{"compound": "WSi₂", "system": "step along [1-10] on the (110) surface, C11b structure, unreconstructed, one layer high, from the vicinal (2 2 -1) surface with terraces 15.6 Å wide, third lowest-energy edge termination in PBEsol at midway chemical potentials, whose least coordinated atom is W with 5 neighbours, with 1 fewer Si atom per period than the crystal and its terraces would have", "method": "r²SCAN+rVV10 on rescaled PBEsol geometries", "remark": "such dipoles came out smaller than the few measured ones", "step dipole moment per repeat unit (positive when it reduces the work function) [D]": 0.387}
{"compound": "CoSi₂", "system": "B step (close-packed, with a triangular microfacet) on the (111) surface, CaF2-type, no reconstruction, vicinal (553) with 14.1 Å wide terraces ending in a complete Si-Co-Si trilayer, step one trilayer high, lowest-energy edge (PBEsol, mid-range μ), stoichiometric, minimum edge CN = 6 on Co", "method": "LDA on rescaled PBEsol geometries", "remark": "rough, as it depends on the slab's thickness; such dipoles came out smaller than the few measured ones", "step dipole moment per repeat unit (positive when it reduces the work function) [D]": 0.116}
{"compound": "Ru", "space_group": "P6₃/mmc", "system": "step along [-12-10] (that of faces tilted towards (0001)) on the (10-11) surface, single-height step modelled by the stepped (20-23) surface without reconstruction, terraces 10.8 Å across ending in two closely spaced planes, edge termination ranked second in stability by PBEsol, whose most undercoordinated atom is 7-coordinate Ru", "method": "RPBE on rescaled PBEsol geometries", "remark": "such dipoles came out smaller than the few measured ones", "step dipole moment per repeat unit (positive when it reduces the work function) [D]": 0.185}
{"compound": "NiSi₂", "system": "open step along [11-2] on the (111) surface, fluorite structure, unreconstructed, Si-Ni-Si trilayer-terminated terraces, single-layer step, vicinal (132) surface, terrace width 7.6 Å, most stable edge termination in PBEsol at mid-range chemical potentials, lowest-coordinated atom 5-fold Si, stoichiometric", "method": "RPBE on rescaled PBEsol geometries", "remark": "such dipoles came out smaller than the few measured ones", "step dipole moment per repeat unit (positive when it reduces the work function) [D]": -0.270}
{"compound": "TiN", "space_group": "Fm-3m", "system": "step along [011] on the (100) surface, unreconstructed, one layer high, from the vicinal (5 -1 1) surface with terraces 7.4 Å wide, second lowest-energy edge termination in PBEsol at midway chemical potentials, whose least coordinated atom is Ti with 3 neighbours, with 0.5 fewer N atoms per period than the crystal and its terraces would have", "method": "LDA on rescaled PBEsol geometries", "remark": "such dipoles came out smaller than the few measured ones", "step dipole moment per repeat unit (positive when it reduces the work function) [D]": -0.133}
{"compound": "Ta", "space_group": "Im-3m", "system": "step along [001] on the (110) surface, unreconstructed, one layer high, from the vicinal (210) surface with terraces 7.0 Å wide", "method": "RPBE on rescaled PBEsol geometries", "remark": "such dipoles came out smaller than the few measured ones", "step dipole moment per repeat unit (positive when it reduces the work function) [D]": 0.447}
{"compound": "Mo", "space_group": "Im-3m", "system": "step along [1-11] on the (110) surface, no reconstruction, monolayer-high, from the (3 2 -1) vicinal surface with 6.4 Å wide terraces", "method": "RPBE on rescaled PBEsol geometries", "remark": "such dipoles came out smaller than the few measured ones", "step dipole moment per repeat unit (positive when it reduces the work function) [D]": 0.177}
{"compound": "NiAl", "space_group": "Pm-3m", "system": "step along [1-10] on the (110) surface, unreconstructed, one layer high, from the vicinal (5 5 -1) surface with terraces 14.3 Å wide, second lowest-energy edge termination in PBEsol at midway chemical potentials, whose least coordinated atom is Ni with 7 neighbours, with 0.5 fewer Al atoms per period than the crystal and its terraces would have", "method": "RPBE on rescaled PBEsol geometries", "remark": "such dipoles came out smaller than the few measured ones", "step dipole moment per repeat unit (positive when it reduces the work function) [D]": 0.132}
{"compound": "Rh", "space_group": "Fm-3m", "system": "A step (close-packed, with a square microfacet) on the (111) surface, unreconstructed, one layer high, from the vicinal (112) surface with terraces 6.2 Å wide", "method": "LDA on rescaled PBEsol geometries", "remark": "such dipoles came out smaller than the few measured ones", "step dipole moment per repeat unit (positive when it reduces the work function) [D]": 0.136}
{"compound": "W", "space_group": "Im-3m", "system": "step along [001] on the (110) surface, no reconstruction, monolayer-high, from the (210) vicinal surface with 6.7 Å wide terraces", "method": "LDA on rescaled PBEsol geometries", "remark": "such dipoles came out smaller than the few measured ones", "step dipole moment per repeat unit (positive when it reduces the work function) [D]": 0.276}
{"compound": "Ti", "space_group": "P6₃/mmc", "system": "open step along [1-100] on the (0001) surface, vicinal (11-24), 2.9 Å terraces, step height 1 ML, no reconstruction, avg. of 2 alternating steps", "method": "LDA on rescaled PBEsol geometries", "remark": "such dipoles came out smaller than the few measured ones", "step dipole moment per repeat unit (positive when it reduces the work function) [D]": 0.557}
{"compound": "Al₃Sc", "system": "B step (close-packed, with a triangular microfacet) on the (111) surface, L12 structure, unreconstructed, one layer high, from the vicinal (332) surface with terraces 13.3 Å wide, second lowest-energy edge termination in PBEsol at midway chemical potentials, whose least coordinated atom is Sc with 7 neighbours, with 0.33 more Sc atoms per period than the crystal and its terraces would have", "method": "r²SCAN+rVV10 on rescaled PBEsol geometries", "remark": "such dipoles came out smaller than the few measured ones", "step dipole moment per repeat unit (positive when it reduces the work function) [D]": 0.537}
{"compound": "Ir", "space_group": "Fm-3m", "system": "open step along [11-2] on the (111) surface, no reconstruction, monolayer-high, from the (132) vicinal surface with 5.4 Å wide terraces", "method": "LDA on rescaled PBEsol geometries", "remark": "such dipoles came out smaller than the few measured ones", "step dipole moment per repeat unit (positive when it reduces the work function) [D]": 0.327}
{"compound": "RuAl", "space_group": "Pm-3m", "system": "step along [001] on the (110) surface, one-layer step without reconstruction, taken from a (320) vicinal with 10.5 Å terraces, most stable PBEsol edge at the centre of the chemical potential window, lowest coordination at Al (CN 8), 0.5 more Al per period along the step than bulk and terraces account for", "method": "RPBE on rescaled PBEsol geometries", "remark": "such dipoles came out smaller than the few measured ones", "step dipole moment per repeat unit (positive when it reduces the work function) [D]": 0.196}
{"compound": "Al", "space_group": "Fm-3m", "system": "step along [010] on the (100) surface, no reconstruction, monolayer-high, from the (701) vicinal surface with 14.1 Å wide terraces", "method": "GGA-PBEsol", "remark": "such dipoles came out smaller than the few measured ones", "step dipole moment per repeat unit (positive when it reduces the work function) [D]": 0.090}
{"compound": "MoSi₂", "system": "step along [1-10] on the (110) surface, C11b structure, unreconstructed, one layer high, from the vicinal (2 2 -1) surface with terraces 15.6 Å wide, third lowest-energy edge termination in PBEsol at midway chemical potentials, whose least coordinated atom is Mo with 5 neighbours, with 1 fewer Si atom per period than the crystal and its terraces would have", "method": "LDA on rescaled PBEsol geometries", "remark": "such dipoles came out smaller than the few measured ones", "step dipole moment per repeat unit (positive when it reduces the work function) [D]": 0.510}
{"compound": "Cu", "space_group": "Fm-3m", "system": "B step (close-packed, with a triangular microfacet) on the (111) surface, unreconstructed, one layer high, from the vicinal (221) surface with terraces 7.3 Å wide", "method": "GGA-PBEsol", "remark": "such dipoles came out smaller than the few measured ones", "step dipole moment per repeat unit (positive when it reduces the work function) [D]": 0.145}
{"compound": "Pb", "space_group": "Fm-3m", "system": "step along [011] on the (100) surface, no reconstruction, monolayer-high, from the (9 -1 1) vicinal surface with 15.7 Å wide terraces", "method": "LDA on rescaled PBEsol geometries", "remark": "rough, as it depends on the slab's thickness; such dipoles came out smaller than the few measured ones", "step dipole moment per repeat unit (positive when it reduces the work function) [D]": 0.030}